We ran r²SCAN on the F interstitial in Ni$_{7}$Si$_{3}$ (C2/m, no. 12) (remark: with the framework broken) and found that its binding energy of one added F atom is -0.59 eV.